Calculations on the initial uptake of tetrakis(dimethylamido)hafnium after the inhibitor 1,2,4-triazole (100 Pa; a layer with a one-molecule gap in each cell wherever it stays) on bare W(110) surface versus an amorphous Si3N4 surface with 4.3 NH2 per nm² and 4.3 NH per nm² (precursor supplied at 10 Pa) with transition-state theory on r2SCAN+rVV10 (no better than guessing on published processes) (remark: this method missed its lab check on sticking probabilities; first steps on ideal surfaces, not a film's selectivity; one patch of a glass that a learned potential made; the slab has a lower form; this approach missed its lab check on selectivity; uptake on W(110) may be too high) yield a log10 of the ratio of the uptake rate on W(110) to that on Si3N4 at 150 °C of 0.8, a log10 of the ratio of the uptake rate on W(110) to that on Si3N4 at 250 °C of 2.3 and a log10 of the ratio of the uptake rate on W(110) to that on Si3N4 at 350 °C of 3.4.